ωB97M-V//ωB97X-D3(BJ) gives the gas-phase protolysis Mo((CH3)3CN)2Cl2 + N2H4 → Mo((CH3)3CN)2(NH2NH)Cl + HCl (remark: this method missed its lab check on activation energies) a singlet TS enthalpy at 298 K with respect to the isolated reactants (step 2 of 2) of 18.3 kJ mol⁻¹.